DFT-r2SCAN gives a Ga atom (neighbours O at 1.86, 1.92, 1.93 and 2.15 Å; H at 1.54 Å; nearest metal Ga at 3.04 Å; 1.54 Å from the defect) at interstitial H (charge -1; as H on metal; nearest metals Ga at 1.5 Å, Ga at 2.3 Å, Ga at 2.9 Å, Ga at 3.3 Å and In at 3.4 Å) in amorphous In-Ga mixed oxide with a molar In-to-Ga ratio of 1:5 (remark: not checked against measurements; a learned potential made the glass; usually not the lowest form at this charge; without the cell's charged background, about 0.2 eV higher per unit of positive charge; with the core hole its sign may differ) an initial-state gallium 1s core-electron binding energy minus its mean value in the film without defects of -0.37 eV and a Ga 1s binding energy shift without final-state effects, relative to the same atom in the absence of the defect of -0.51 eV.
DFT-r2SCAN gives a Ga atom (bonded to 4 O; 3.60 Å from the defect) at an O vacancy (charge 0; the missing O was bonded to 3 Ga; nearest metals Ga at 1.6 Å, Ga at 1.8 Å, Ga at 2.1 Å, Ga at 3.1 Å and Ga at 3.3 Å) in amorphous Ga2O3 (a-Ga2O3) (remark: not checked against measurements; a learned potential made the glass; with the core hole its sign may differ) an initial-state gallium 1s core-electron binding energy minus its mean value in the film without defects of 0.17 eV and a Ga 1s binding energy shift without final-state effects, relative to the same atom in the absence of the defect of -0.03 eV.
DFT-r2SCAN gives a Ga atom (bonded to 4 O; 3.40 Å from the defect) at an O vacancy holding one H (charge -1; as H on metal; the missing O was bonded to 1 In, 1 Ga and 2 Zn; nearest metals Zn at 1.3 Å, Ga at 1.9 Å, Zn at 1.9 Å, In at 2.6 Å and Ga at 3.2 Å) in amorphous InGaZnO4 quenched at 3 K/ps (remark: not checked against measurements; a learned potential made the glass; it may ionize in a larger cell; metals trap two of the electrons, and in HSE06 such forms are almost never as stable as charge +1; without the cell's charged background, about 0.2 eV higher per unit of positive charge; with the core hole its sign may differ) an initial-state gallium 1s core-electron binding energy minus its mean value in the film without defects of -0.20 eV and a Ga 1s binding energy shift without final-state effects, relative to the same atom in the absence of the defect of -0.01 eV.
DFT-r2SCAN gives a Ga atom (bonded to 4 O; 2.64 Å from the defect) at interstitial H (charge +1; as a hydroxyl; nearest metals Zn at 2.2 Å, Ga at 2.3 Å, Zn at 2.4 Å, Zn at 2.6 Å and Ga at 2.6 Å) in amorphous Ga-Zn oxide (Ga:Zn = 1:1) (remark: not checked against measurements; a learned potential made the glass; without the cell's charged background, about 0.2 eV higher per unit of positive charge; with the core hole its sign may differ) an initial-state gallium 1s core-electron binding energy minus its mean value in the film without defects of 0.20 eV and a Ga 1s binding energy shift without final-state effects, relative to the same atom in the absence of the defect of -0.02 eV.
DFT-r2SCAN gives a Ga atom (bonded to 4 O; 3.38 Å from the defect) at an O vacancy holding one H (charge +1; as H on metal; the missing O was bonded to 3 Ga; nearest metals Ga at 1.9 Å, Ga at 2.0 Å, Ga at 2.3 Å, Ga at 3.4 Å and Ga at 3.4 Å) in amorphous Ga-Zn mixed oxide with a molar Ga-to-Zn ratio of 5:1 (remark: not checked against measurements; a learned potential made the glass; without the cell's charged background, about 0.2 eV higher per unit of positive charge; with the core hole its sign may differ) an initial-state gallium 1s core-electron binding energy minus its mean value in the film without defects of 0.09 eV and a Ga 1s binding energy shift without final-state effects, relative to the same atom in the absence of the defect of 0.10 eV.
DFT-r2SCAN predicts that a Ga atom (bonded to 4 O; 2.95 Å from the defect) at an O vacancy holding two H (charge 0; as two H on metals; the missing O was bonded to 2 In and 1 Ga; nearest metals Ga at 1.8 Å, In at 2.1 Å, In at 2.5 Å, Ga at 3.0 Å and Zn at 3.0 Å) in amorphous oxide with a metal composition of In:Ga:Zn = 2:3:1 (remark: not checked against measurements; a learned potential made the glass; with the core hole its sign may differ) has an initial-state gallium 1s core-electron binding energy minus its mean value in the film without defects of 0.10 eV and a Ga 1s binding energy shift without final-state effects, relative to the same atom in the absence of the defect of 0.17 eV.
DFT-r2SCAN gives a Ga atom (bonded to 4 O; 3.93 Å from the defect) at an O vacancy holding one H (charge -1; as H on metal; the missing O was bonded to 1 Ga and 2 Zn; nearest metals Zn at 1.3 Å, Zn at 2.0 Å, Ga at 2.7 Å, Ga at 3.2 Å and Ga at 3.4 Å) in amorphous Ga-Zn mixed oxide with a molar Ga-to-Zn ratio of 1:2 (remark: not checked against measurements; a learned potential made the glass; metals trap two of the electrons, and in HSE06 such forms are almost never as stable as charge +1; without the cell's charged background, about 0.2 eV higher per unit of positive charge; with the core hole its sign may differ) an initial-state gallium 1s core-electron binding energy minus its mean value in the film without defects of -0.01 eV and a Ga 1s binding energy shift without final-state effects, relative to the same atom in the absence of the defect of -0.03 eV.